Computed values

With DFT-LDA, we obtain for Mg/Ti co-substituted AlN in the layered hexagonal phase, kept flat, with cation-site fractions of 16.7% and 16.7%, respectively (clamped to the wurtzite phase's (0001) plane at -3% biaxial strain, one quasi-random Al32Mg8Ti8N48 cell) (remark: the same calculation in HSE06 missed its lab check) a calculated energy band gap (counting any defect levels) of 0.4 eV.
With HSE06 on r2SCAN+rVV10 geometries, we obtain for wurtzite Zn0.67Mg0.33O with In on 12.5% of the cation sites and compensating vacancies on 6.25% of the cation sites (stress-free, one quasi-random Zn23Mg16In6O48 cell, uniform polarization reversal through the layered hexagonal structure) a calculated energy band gap (at the transition state) of 2.7 eV.
Calculations on antipolar orthorhombic (Pbca) HfO2 doped with 12.5 cat.% Al, charge-compensated by oxygen vacancies on 3.12% of the O sites (clamped to the polar phase's (111) plane at -2% biaxial strain, in its own lowest orientation, one quasi-random Hf28Al4O62 cell) with HSE06 on r2SCAN+rVV10 geometries (remark: not checked against measurements) yield a calculated energy band gap (counting any defect levels) of 5.6 eV.
Calculations on rutile TiO2 with 4 interstitial H and 1 Ti vacancy in 16 formula units (lowest arrangement found, stress-free, space group P1) with HSE06 on r2SCAN+rVV10 geometries (remark: not checked against measurements; the rutile cell can't hold a distortion that may lower it) yield a calculated energy band gap of 3.5 eV.
With r2SCAN+rVV10, we obtain for Zr-site co-substituted SrZrO3 perovskite (1 Mg + 1 W, 8-f.u. cell) (lowest arrangement found, stress-free, space group P-1) (remark: not checked against measurements) a calculated energy band gap of 2.6 eV.
Calculations on Be/Si co-substituted GaN in the layered hexagonal phase, kept flat, with cation-site fractions of 16.7% and 16.7%, respectively (stress-free, one quasi-random Ga32Be8Si8N48 cell) with HSE06 on r2SCAN+rVV10 geometries (remark: this method missed its lab check) yield a calculated energy band gap (counting any defect levels) of 3.0 eV.
With DFT (PBEsol), we obtain for Y:AlN (layered hexagonal, held planar, 16.7 cat.% Y, full dopant columns along [0001]) (stress-free, Al40Y8N48 cell) (remark: the same calculation in HSE06 missed its lab check) a calculated energy band gap (counting any defect levels) of 1.6 eV.
With hybrid DFT (HSE06), we obtain for O-deficient, Ba-doped monoclinic Hf0.25Zr0.75O2 (P21/c), 3.12% of cation sites holding Ba and 1.56% of O sites empty for charge neutrality (stress-free, one quasi-random Zr24Hf7BaO63 cell) (remark: not checked against measurements) a calculated energy band gap (counting any defect levels) of 5.3 eV.
With DFT (PBEsol), we obtain for polar orthorhombic (Pca21) Hf0.5Zr0.5O2 with Ca on 6.25% of the cation sites and compensating vacancies on 3.12% of the O sites (clamped to the polar phase's (111) plane at -2% biaxial strain, in its own lowest orientation, one quasi-random Hf15Zr15Ca2O62 cell) (remark: not checked against measurements) a calculated energy band gap (counting any defect levels) of 3.6 eV.
With HSE06 on r2SCAN+rVV10 geometries, we obtain for polar orthorhombic (Pca21) Hf0.5Zr0.5O2 with N on 3.12% of the anion sites and compensating vacancies on 1.56% of the O sites (clamped to the polar phase's (001) plane at -2% biaxial strain, in its own lowest orientation, one quasi-random Hf16Zr16O61N2 cell) (remark: not checked against measurements) a calculated energy band gap (counting any defect levels) of 4.7 eV.
With DFT-LDA, we obtain for monolayer AlGaSe3 in the α-In2Se3 structure with atomic sequence Se–Al–Se–Ga–Se from bottom to top (relaxed from a polar start, fourfold metal below and sixfold above) (remark: not checked against measurements; another form is lower than the polar one) a calculated energy band gap of 1.0 eV.
Calculations on terbium-doped HfO2 in the polar Pca2_1 phase, Tb on 6.25% of cation sites with compensating V_O on 1.56% of O sites (stress-free, one quasi-random Hf30Tb2O63 cell) with HSE06 on r2SCAN+rVV10 geometries (remark: not checked against measurements; 4f levels left out) yield a calculated energy band gap (counting any defect levels) of 4.9 eV.
With DFT (PBEsol), we obtain for wurtzite GaN alloyed with Cr at 16.7% of the cation sites (stress-free, one quasi-random Ga40Cr8N48 cell) (remark: the same calculation in HSE06 missed its lab check) a calculated energy band gap (counting any defect levels) of 0.0 eV.
With DD-PBE0 on r2SCAN+rVV10 geometries, we obtain for perovskite SrTiO3 with 2 Sr replaced by Ba and 2 Ti by Zr in a supercell of 8 formula units (one quasi-random cell, stress-free, space group Cc) (remark: not checked against measurements) a calculated energy band gap of 4.0 eV.
With HSE06 on r2SCAN+rVV10 geometries, we obtain for layered hexagonal (held flat) GaN with Gd on 33.3% of the cation sites (clamped to the wurtzite phase's (0001) plane at -2% biaxial strain, one quasi-random Ga32Gd16N48 cell) (remark: this method missed its lab check; 4f levels left out) a calculated energy band gap (counting any defect levels) of 2.1 eV.
With r2SCAN+rVV10, we obtain for HfO2 in the antipolar Pbca structure, dual-substituted on the cation sublattice with 3.12% Ca and 3.12% W (stress-free, one quasi-random Hf30CaWO64 cell) (remark: not checked against measurements) a calculated energy band gap (counting any defect levels) of 2.8 eV.